At the r2SCAN+rVV10 level, orthorhombic Pca2₁ ZrO2 (epitaxially strained to the (101) plane of the polar phase at -3% biaxial strain, in its own lowest-energy orientation) shows an effective coordination number of Zr of 6.7, a mean bond length of Zr of 2.125 Å, an effective coordination number of O of 3.4 and a mean bond length of O of 2.123 Å.

According to r2SCAN+rVV10, cubic rocksalt (B1) Al0.75Sc0.25N with calcium and zirconium substituting 8.33% and 8.33% of the cations, respectively (zero stress, one Al28Sc12Zr4Ca4N48 special quasirandom structure (SQS)) has an effective coordination number of Zr of 5.9, a mean bond length of Zr of 2.185 Å, an effective coordination number of N of 5.5 and a mean bond length of N of 2.118 Å.

According to r2SCAN+rVV10, Ruddlesden-Popper Ba5Zr4O13 (stress-free, space group Ccce) (remark: not checked against measurements; its symmetry isn't settled) has an effective coordination number of Zr of 6, a largest displacement of Zr from its ideal site of 0.05 Å and a largest displacement of O from its ideal site of 0.05 Å.

At the r2SCAN+rVV10 level, ZrO2 in the tetragonal P42/nmc structure with 1.56% N and 1.56% H on the anion sublattice (no external stress, supercell composition Zr32O62NH) shows an effective coordination number of Zr of 6.7, a mean bond length of Zr of 2.156 Å, an effective coordination number of O of 3.4, a mean bond length of O of 2.157 Å, an effective coordination number of H of 2.6 and a mean bond length of H of 2.135 Å.